When a thermal TiBr₄–SiH₄ ALD cycle for TiSi₂ on the Si/Ti-terminated (131) face of C54-TiSi₂ (a < b < c) (doses: 10 Pa for 2 s then 100 Pa for 10 s, with 5 s purges) is calculated with a mean-field microkinetic model on RPBE//rev-vdW-DF2 (worse than guessing on published processes) (remark: this model missed its lab check; some by-products' volatility is assumed; saturation is unsure, as dense layers rebuild the surface), the lowest deposition temperature within the ALD window, scanned from 50 to 400 °C is 300 °C.
When thermal ALD of NiSi₂ on its own Si-terminated (111) surface, Ni(EtCp)2 then Si₂H₆ (doses: 10 Pa for 2 s then 100 Pa for 10 s, with 5 s purges) is calculated with a mean-field microkinetic model on rev-vdW-DF2 (worse than guessing on published processes) (remark: this model missed its lab check; growth from the precursor alone may be false; the model has no sink for the precursor's carbon, so any that stays limits growth; saturation is unsure, as dense layers rebuild the surface), the lowest deposition temperature within the ALD window, scanned from 50 to 400 °C is 75 °C.
When thermal ALD of W on W(110) using W(CO)₆ and O₃ (doses: 10 Pa for 2 s then 100 Pa for 10 s, with 5 s purges) is calculated with a mean-field microkinetic model on rev-vdW-DF2 (worse than guessing on published processes) (remark: this model missed its lab check; the growth of metal is probably false, as such processes give oxides; the model has no sink for the precursor's carbon, so any that stays limits growth; saturation is unsure, as dense layers rebuild the surface; rests on which adsorbates are assumed to crowd each other; the precursor may go on decomposing, so the real window may end far lower; the film may be impure), the lowest deposition temperature within the ALD window, scanned from 50 to 400 °C is 375 °C.
When thermal ALD Ru from Ru(p-cymene)(chd) with successive O₂ and H₂ exposures on Ru(10-11) (doses: 10 Pa for 2 s then 100 Pa for 10 s then 100 Pa for 10 s, with 5 s purges, chd: 1,3-cyclohexadiene, cymene: p-cymene) is calculated with a mean-field microkinetic model on rev-vdW-DF2 (worse than guessing on published processes) (remark: this model missed its lab check; the model has no sink for the precursor's carbon, so any that stays limits growth; saturation is unsure, as dense layers rebuild the surface; the precursor may go on decomposing, so the real window may end far lower; the film may be impure; the window has gaps), the lowest deposition temperature within the ALD window, scanned from 50 to 400 °C is 75 °C.
When thermal atomic layer deposition of Co on Co(0001) using Co(iPr-amd)2 followed by H₂O (doses: 10 Pa for 2 s then 100 Pa for 10 s, with 5 s purges, iPr-amd: N,N'-diisopropylacetamidinate) is calculated with a mean-field microkinetic model on optB88-vdW//rev-vdW-DF2 (worse than guessing on published processes) (remark: this model missed its lab check; the precursor already loosens a ligand as it lands; the model has no sink for the precursor's carbon, so any that stays limits growth; saturation is unsure, as dense layers rebuild the surface), the lowest deposition temperature within the ALD window, scanned from 50 to 400 °C is 350 °C.
We ran a mean-field microkinetic model on rev-vdW-DF2 (worse than guessing on published processes) on Pt(acac)2-based thermal ALD of platinum on platinum (111) with H₂O₂ as the reactant gas (doses: 10 Pa for 2 s then 100 Pa for 10 s, with 5 s purges, acac: acetylacetonate) (remark: this model missed its lab check; the model has no sink for the precursor's carbon, so any that stays limits growth; saturation is unsure, as dense layers rebuild the surface; the precursor may go on decomposing, so the real window may end far lower; the film may be impure) and found that its lowest deposition temperature within the ALD window, scanned from 50 to 400 °C is 200 °C.